DFT results

Formula; Symmetry; Method; Result
rhombohedral Li2La2Co15; No. 166; DFT (r2SCAN); E_f 0.03 eV per atom
triclinic manganese molybdate; No. 2; r2SCAN+U; "highest magnetic moment on any atom 4.16 μ_B; magnetization 0.00 T; energetic preference for ferromagnetism over the lowest-lying alternative ordering -4 meV per magnetic atom"